Compound & Space group & System & Method & Remark & Result \\
\hline
Nb6InGa & Pm-3 & -1.2% uniaxial strain along [111] & optB88-vdW & doubtful: the cells may differ in a second way, such as a distortion that only some of them made, so their differences needn't come from the stated change & average DOS within approximately ±0.2 eV of the Fermi level 1.381 states/eV per atom \\
SmCuO3 & Pm-3m & - & GGA-PBEsol & - & formation energy -1.84 eV/atom \\
Pb$_{6}$SiGeO$_{2}$ & P4/mmm & - & GGA-PBEsol & - & elastic stiffness c44 15.12 GPa; Voigt-Reuss-Hill Poisson ratio ν$_{VRH}$ 0.343; v$_{L}$ (polycrystal) 3.116 km/s; polycrystalline transverse sound velocity 1.524 km/s; Debye characteristic temperature from elastic data 177.0 K \\
HfTi3N2 & P4mm & +0.75% uniaxial strain along [001] & GGA-PBEsol & - & average DOS within approximately ±0.2 eV of the Fermi level 0.488 states/eV per atom; strain energy per atom 0.535 meV per atom; uniaxial normal stress (compression negative) 1.722 GPa \\
MnFe$_{8}$Pt$_{2}$Ni & Pmm2 & - & PET-OMat-S (machine-learned potential) & - & cell volume per atom 12.4 Å³/atom \\
LaCuOS & P4/nmm & lattice fixed to that of LaCuOSe & r²SCAN & - & avg. NN distance r$_{NN}$ 2.419 Å; ⟨d$_{NN}$⟩ (S site, 4-fold coordination) 2.448 Å \\
LiScPb$_{2}$O$_{6}$ & P$\bar{3}$1m & - & MACE-MPA-0 (machine-learned potential) & without LO-TO splitting & highest Γ-point phonon frequency 586 cm^-1 \\
C$_{28}$H$_{26}$Sn$_{2}$ & P$\bar{1}$ & - & M08-SO & - & calculated VBM–CBM gap 3.66 eV \\
Fr$_{2}$TeCl$_{6}$ & Fm$\bar{3}$m & +0.8% isotropic strain within the (110) plane & GGA-PBEsol & - & median photon energy of the optical transitions 6.485 eV; strain energy per atom 0.142 meV per atom; mean biaxial stress (tension positive) 0.162 GPa \\
Ba2ZrGeO6 & P4/mmm & - & HSE & - & calculated minimum direct energy gap 5.026 eV; median photon energy of the optical transitions 10.98 eV \\
ZrNbCu$_{2}$Sn$_{4}$ & Cmm2 & P4mm-ordered & GGA-PBEsol & - & average DOS within approximately ±0.4 eV of the Fermi level 0.343 states/eV per atom \\
BaLaFe4O7 & I-4 & - & TASK & - & total magnetic moment per atom 1.31 Bohr magnetons per atom \\